Computed values

polar orthorhombic (Pca21) HfO2 with Sr on 3.12% of the cation sites and Mo on 3.12% of the cation sites, stress-free, one quasi-random Hf30SrMoO64 cell, single domain, axis 1 the long one and 3 along the polarization as counted from fluorite; GGA-PBEsol (remark: not checked against measurements); elastic constant C11 341 GPa; elastic constant C22 376 GPa; elastic constant C33 363 GPa; elastic constant C23 126 GPa; elastic constant C13 104 GPa; elastic constant C12 134 GPa
AlN in the wurtzite structure with 25% Mg and 25% Zr cation substitution and with doped and dopant-free cation planes alternating along c, σ = 0, Al24Mg12Zr12N48 supercell, monodomain; DFT-LDA (remark: not checked against measurements); elastic constant C11 265 GPa; elastic constant C12 125 GPa; elastic constant C13 122 GPa; elastic constant C33 179 GPa; elastic constant C44 70 GPa